First-principles data

crystal & system & method & remark & log10 of the rate constant of the reaction from the adsorbed state in s⁻¹ (250 °C) \\
\hline
amorphous Si3N4 with 4.3×10¹⁴ cm⁻² NH2 and 4.3×10¹⁴ cm⁻² NH & reaction N-H* + MoOF4 → N-MoF4(OH)*, surface cell area 1.16 nm², p = 10 Pa & transition-state theory on HSE06-D3(BJ)//r2SCAN+rVV10 & r2SCAN+rVV10 missed its lab check on sticking probabilities; a higher saddle may lie on the way; an electron probably moves on adsorption; its edge-sharing tetrahedra may be unusually reactive; one patch of a glass that a learned potential made; the saddle may be that of another motion; the slab has a lower form; with estimated vibrations & -0.9 \\
bare TiN(100) & reaction Ru(tmm)(CO)3 → Ru(tmm)(CO)2* + CO* (Ru(tmm)(CO)3 = tricarbonyl(trimethylenemethane)ruthenium) at a full inhibitor layer of butylamine (bound by BuNH2 → C4H10N* + ½ H2; 5.6 per nm²), 1.78 nm² cell, gas at 10 Pa & transition-state theory on rev-vdW-DF2//r2SCAN+rVV10 & not checked against measurements; from a constrained structure, not a true saddle; its electronic state is in doubt; with estimated vibrations & -29.1 \\
amorphous Al2O3 with 7.2 OH per 100 Å² of surface & reaction O-H* + MoCp2H2 → O-MoH(C5H5)2* + H2 (MoCp2H2 = bis(cyclopentadienyl)dihydridomolybdenum), surface cell area 1.11 nm², p = 10 Pa & transition-state theory on rev-vdW-DF2//r2SCAN+rVV10 & this method missed its lab check on sticking probabilities; one patch of a glass that a learned potential made; the slab has a lower form; with estimated vibrations & -9.5 \\
amorphous HfO2 with 6.7 OH per 100 Å² of surface & reaction O-H* + HfCp2Cl2 → O-Hf(C5H5)2Cl* + HCl (HfCp2Cl2 = dichlorobis(cyclopentadienyl)hafnium) at a full inhibitor layer of aniline (bound by aniline + OH* → C6H6N* + H2O; 4.2 per nm²), less one molecule per cell,, surface cell area 1.19 nm², p = 10 Pa & transition-state theory on rev-vdW-DF2//r2SCAN+rVV10 & not checked against measurements; from a constrained structure, not a true saddle; one patch of a glass that a learned potential made; with estimated vibrations & -2.7 \\
amorphous SiO2 with 4.1 OH per 100 Å² of surface & reaction O-[C3H9Si]* + Mo(NMe2)4 → O-Mo(NMe2)3* + [C3H9Si]NMe2 (Mo(NMe2)4 = tetrakis(dimethylamido)molybdenum) at a full inhibitor layer of (dimethylamino)trimethylsilane (bound by SiMe3(NMe2) + H* → SiC3H9* + C2H7N; 2.8 per nm²), surface cell area 1.45 nm², p = 10 Pa & transition-state theory on optB88-vdW//r2SCAN+rVV10 & not checked against measurements; one patch of a glass that a learned potential made; the slab has a lower form; with estimated vibrations & -17.2 \\
clean (110) surface of tungsten & reaction Hf(OiPr)4 → Hf(OiPr)3* + OiPr* (Hf(OiPr)4 = tetraisopropoxohafnium) at a full inhibitor layer of (dimethylamino)trimethylsilane (bound by SiMe3(NMe2) → SiC5H14N* + ½ H2; 2.0 per nm²), surface cell area 1.48 nm², p = 10 Pa & transition-state theory on rev-vdW-DF2//r2SCAN+rVV10 & not checked against measurements; the inhibitors move aside, over an unknown barrier; with estimated vibrations & -18.9 \\